Calculated properties

With GGA-PBEsol, we obtain for monoclinic HfVO₄ (P2₁, #4) (ferromagnetic) a volume per atom of 10.1 Å³/atom.